bixbyite indium oxide (Ia-3), Hf substituting for In next to an O vacancy (Hf_{In}–V_{O}), In site with 6 O ligands, mean bond length 2.19 Å, net spin moment 0 μB when the charge is +3 and 1 μB when it is +2 / HISS (remark: the pair isn't bound at some charges) / offset ΔQ of the potential energy curve minima for charge states +3 and +2: 3.33 amu^½ Å / ΔR_max between charge states +3 and +2: 0.22 Å
beta-silicon nitride (P6₃/m), B substituting for Si next to C substituting for Si (B_{Si}–C_{Si}), μ_tot(q = -1) = 0 μB, μ_tot(q = -2) = 1 μB / DD-r²SCAN (remark: the pair isn't bound at some charges) / offset ΔQ of the potential energy curve minima for charge states -1 and -2: 3.33 amu^½ Å / ΔR_max between charge states -1 and -2: 0.47 Å
hafnon (hafnium silicate), Ti substituting for Hf (Ti_{Hf}), μ_tot(q = -1) = 1 μB, μ_tot(q = -2) = 2 μB / HSE06 / offset ΔQ of the potential energy curve minima for charge states -1 and -2: 2.23 amu^½ Å / ΔR_max between charge states -1 and -2: 0.28 Å
m-hafnium oxide, Sn substituting for Hf next to H in an interstitial position (Sn_{Hf}–Hᵢ), μ_tot(q = +1) = 0 μB, μ_tot(q = 0) = 1 μB / DD-r²SCAN (remark: one charge is never the lowest (negative U)) / offset ΔQ of the potential energy curve minima for charge states +1 and 0: 2.21 amu^½ Å / ΔR_max between charge states +1 and 0: 0.18 Å
α-Al2O3 (R-3c), Ta on Al's site, net spin 1 μB at charge +1 and 2 μB at charge 0 / HISS / offset ΔQ of the potential energy curve minima for charge states +1 and 0: 1.20 amu^½ Å / ΔR_max between charge states +1 and 0: 0.11 Å
calcium fluoride (Fm-3m), Ca vacancy (V_{Ca}), μ_tot(q = 0) = 0 μB, μ_tot(q = -1) = 1 μB / HSE06 / offset ΔQ of the potential energy curve minima for charge states 0 and -1: 6.90 amu^½ Å / ΔR_max between charge states 0 and -1: 1.07 Å
rutile TiO2 (P42/mnm), Tc on Ti's site, net spin 2 μB at charge -1 and 3 μB at charge -2 / DD-r²SCAN (remark: depends on the cell's size) / offset ΔQ of the potential energy curve minima for charge states -1 and -2: 1.88 amu^½ Å / ΔR_max between charge states -1 and -2: 0.09 Å
gallium nitride, Fe in an interstitial position (Feᵢ), μ_tot(q = +3) = 5 μB, μ_tot(q = +2) = 4 μB / DD-r²SCAN / offset ΔQ of the potential energy curve minima for charge states +3 and +2: 1.80 amu^½ Å / ΔR_max between charge states +3 and +2: 0.16 Å
IGZO (P2/m), Hf substituting for In next to a Ga vacancy (Hf_{In}–V_{Ga}), cation-ordered model, 6-fold O-coordinated In site, mean neighbour distance 2.19 Å, spin moment 1 μB at charge -1 and 0 μB at charge -2 / r2SCAN / offset ΔQ of the potential energy curve minima for charge states -1 and -2: 1.92 amu^½ Å / ΔR_max between charge states -1 and -2: 0.17 Å
beta-gallium oxide, Be substituting for Ga next to an O vacancy (Be_{Ga}–V_{O}), Ga site with 4 O neighbours at a mean 1.84 Å and O site with 3 Ga neighbours at a mean 1.91 Å, magnetic moment 1 μ_B at q = 0 and 0 μ_B at q = -1, metastable configuration at q = -1 / HISS (remark: one charge is never the lowest (negative U)) / offset ΔQ of the potential energy curve minima for charge states 0 and -1: 5.85 amu^½ Å / ΔR_max between charge states 0 and -1: 0.52 Å
4H-silicon carbide, B substituting for C next to a Si vacancy (B_{C}–V_{Si}), at the h site of Si and the k site of C, spin moment 0 μB in charge state +3 and 1 μB in charge state +2 / r2SCAN (remark: it has rearranged away from the named sites; the spin is unsure; may be a broken-symmetry spin state; one charge is never the lowest (negative U)) / offset ΔQ of the potential energy curve minima for charge states +3 and +2: 0.79 amu^½ Å / ΔR_max between charge states +3 and +2: 0.11 Å
silicon, substitutional Sn next to F in an interstitial position (Sn_{Si}–Fᵢ), spin magnetic moments of 1 and 0 μB in charge states 0 and -1, respectively, metastable in charge state 0 / DD-r²SCAN (remark: one charge is never the lowest (negative U)) / offset ΔQ of the potential energy curve minima for charge states 0 and -1: 1.48 amu^½ Å / ΔR_max between charge states 0 and -1: 0.10 Å